First-principles data

Compound, System, Theory, Remark, Ge–H bond length [Å], Minimum Ge–Si bond length [Å], Length of the longest germanium–silicon bond [Å]
Cl-terminated Si0.5Ge0.5(100)-(2×1) (one Cl per dimer atom), "surface Ge atom (bonded to H and 3 Si; 2.0 Å below the adsorbate-free surface's top heavy atom) beside reacted SiH3(NiPr2) (split into C6H16ClNSi (with Cl from the slab, with no bond to the surface) and H (on Ge)), coverage 0.82 per nm²", r2SCAN+rVV10, one random arrangement of the alloy; other products may be lower, 1.53, 2.40, 2.46